Simulation summary

Compound & Space group & Case & Functional & Remark & Result \\
\hline
Al$_3$Ti & I4/mmm & unsupported (112) film with a thickness of 1.14 nm, made, D022 structure, 5 atomic layers, 300 K, current along [11-1] & RPBE on rescaled r²SCAN geometries & not checked against measurements; functionals differ widely on its moments & ballistic conductance per width 6.80 G₀/nm; ballistic conductance per cross-sectional area 0.455 ×10¹⁵ S/m²; ratio to the bulk's ballistic conductance per area 0.906; ratio to the bulk's conductivity (at the same constant relaxation time) 0.612 \\
Ir & Fm-3m & free-standing 3 nm thick (110) film, 22 atomic layers, 300 K, current along [1-10] & PBEsol + non-self-consistent spin-orbit coupling on rescaled r²SCAN geometries & not checked against measurements & ballistic conductance per width (Fermi level shifted by -0.2 eV) 51.8 G₀/nm; ballistic conductance per width (Fermi level shifted by -0.1 eV) 53.0 G₀/nm; ballistic conductance per width (Fermi level shifted by +0.1 eV) 54.2 G₀/nm; ballistic conductance per width (Fermi level shifted by +0.2 eV) 54.9 G₀/nm \\
Cu & Fm-3m & free-standing 0.72 nm thick (100) film, 4 atomic layers, with 7.8 O atoms/nm² adsorbed in an ordered layer on the top face, 300 K, current along [011] & r2SCAN meta-GGA & not checked against measurements & ballistic conductance per width 7.54 G₀/nm; ballistic conductance per cross-sectional area 0.817 ×10¹⁵ S/m²; ratio to the bulk's ballistic conductance per area 0.695; ratio to the bulk's conductivity (at the same constant relaxation time) 0.546; ratio to the clean film's ballistic conductance (along the same crystal direction) 0.665 \\
IrAl & Pm$\bar{3}$m & unsupported (111) film with a thickness of 3.03 nm, made, conduction along [10$\bar{1}$] at 300 K, 35 layers of atoms, each face ending in aluminum & r2SCAN meta-GGA & not checked against measurements & ballistic conductance per width 11.9 G₀/nm; ballistic conductance per cross-sectional area 0.305 ×10¹⁵ S/m²; ratio to the bulk's ballistic conductance per area 0.995; ratio to the bulk's conductivity (at the same constant relaxation time) 0.806 \\
ZrN & Fm$\bar{3}$m & unsupported (100) film with a thickness of 0.92 nm, made, 4 atomic layers thick, [011] transport direction, T = 300 K & PBEsol + non-self-consistent spin-orbit coupling on rescaled r²SCAN geometries & not checked against measurements & ballistic conductance per width 12.4 G₀/nm; ballistic conductance per cross-sectional area 1.06 ×10¹⁵ S/m²; ratio to the bulk's ballistic conductance per area 0.929; ratio to the bulk's conductivity (at the same constant relaxation time) 0.774 \\
TaAs & I4$_1$md & unsupported (112) film with a thickness of 1.12 nm, made, [11$\bar{1}$] transport at 300 K, 10 atomic planes, top and bottom surfaces differ, upper one terminated by Ta & PBEsol + non-self-consistent spin-orbit coupling on rescaled r²SCAN geometries & not checked against measurements; functionals differ widely on its moments & ballistic conductance per width (Fermi level shifted by -0.2 eV) 2.79 G₀/nm; ballistic conductance per width (Fermi level shifted by -0.1 eV) 3.46 G₀/nm; ballistic conductance per width (Fermi level shifted by +0.1 eV) 2.38 G₀/nm; ballistic conductance per width (Fermi level shifted by +0.2 eV) 2.06 G₀/nm \\
WC & P$\bar{6}$m2 & unsupported (11$\bar{2}$0) film with a thickness of 1.75 nm, made, 12 atomic layers thick, [0001] transport direction, T = 300 K & PBEsol on rescaled r²SCAN geometries & not checked against measurements; functionals differ widely on its moments & ballistic conductance per width (Fermi level shifted by -0.2 eV) 6.99 G₀/nm; ballistic conductance per width (Fermi level shifted by -0.1 eV) 7.30 G₀/nm; ballistic conductance per width (Fermi level shifted by +0.1 eV) 10.6 G₀/nm; ballistic conductance per width (Fermi level shifted by +0.2 eV) 10.6 G₀/nm \\
CoSi & P2$_1$3 & unsupported (100) film with a thickness of 2.41 nm, made, 44-atomic-layer slab, Co/Si termination on both sides, each cleaved 0.87 Å above the next Co/Si layer, in-plane current along the less conductive <100> direction at 300 K & r2SCAN meta-GGA & not checked against measurements; magnetic here, unlike the bulk, perhaps spuriously; functionals differ widely on its moments & ballistic conductance per width (Fermi level shifted by -0.2 eV) 6.04 G₀/nm; ballistic conductance per width (Fermi level shifted by -0.1 eV) 4.09 G₀/nm; ballistic conductance per width (Fermi level shifted by +0.1 eV) 4.21 G₀/nm; ballistic conductance per width (Fermi level shifted by +0.2 eV) 4.81 G₀/nm \\
IrSi & Pnma & unsupported (001) film with a thickness of 0.63 nm, made, [010] transport at 300 K, 8 atomic layers, two Si-terminated surfaces with an as-cut outer Si–Ir interlayer distance of 0.89 Å & PBEsol on rescaled r²SCAN geometries & not checked against measurements & ballistic conductance per width 3.68 G₀/nm; ballistic conductance per cross-sectional area 0.456 ×10¹⁵ S/m²; ratio to the bulk's ballistic conductance per area 0.658; ratio to the bulk's conductivity (at the same constant relaxation time) 0.522 \\
MoP & P-6m2 & free-standing 1.12 nm thick (10-10) film, 8 atomic layers, unlike faces with the top one P-terminated, with 9.7 F atoms/nm² adsorbed in an ordered layer on the top face, 300 K, current along [0001] & PBEsol + non-self-consistent spin-orbit coupling on rescaled r²SCAN geometries & not checked against measurements & ballistic conductance per width 7.58 G₀/nm; ballistic conductance per cross-sectional area 0.527 ×10¹⁵ S/m²; ratio to the bulk's ballistic conductance per area 0.696; ratio to the bulk's conductivity (at the same constant relaxation time) 0.409; ratio to the clean film's ballistic conductance (along the same crystal direction) 0.884 \\
CoSi$_2$ & Fm$\bar{3}$m & unsupported (111) film with a thickness of 0.61 nm, made, 6-atomic-layer slab, both surfaces Si-terminated, unrelaxed spacing of 0.77 Å to the subsurface Co layer, ordered Cl adlayer (8.2 atoms/nm²) on the top surface, T = 300 K, transport along [1$\bar{2}$1] & RPBE on rescaled r²SCAN geometries & not checked against measurements & ballistic conductance per width 4.24 G₀/nm; ballistic conductance per cross-sectional area 0.528 ×10¹⁵ S/m²; ratio to the bulk's ballistic conductance per area 0.662; ratio to the bulk's conductivity (at the same constant relaxation time) 0.659; ratio to the clean film's ballistic conductance (along the same crystal direction) 0.524 \\
RhAl & Pm-3m & free-standing 1.04 nm thick (100) film, 7 atomic layers, both faces Al-terminated, 300 K, current along [010] & RPBE on rescaled r²SCAN geometries & not checked against measurements; the relaxation wasn't fully converged; functionals differ widely on its moments & ballistic conductance per width 10.8 G₀/nm; ballistic conductance per cross-sectional area 0.789 ×10¹⁵ S/m²; ratio to the bulk's ballistic conductance per area 1.65; ratio to the bulk's conductivity (at the same constant relaxation time) 1.06; share of the ballistic conductance in the majority spin channel 64 % \\